When an O atom (bonded to 3 In and 1 Ga; 3.28 Å from the defect) at an O vacancy (charge +2; the missing O was bonded to 2 In, 1 Ga and 1 Zn; nearest metals In at 2.3 Å, In at 2.3 Å, Zn at 2.5 Å, Ga at 2.9 Å and Ga at 3.2 Å) in amorphous-phase InGaZnO₄ is calculated with r2SCAN (remark: such values missed their lab check; a learned potential made the glass), the oxygen-17 quadrupolar coupling C_Q is 1.86 MHz and the EFG tensor asymmetry is 0.82.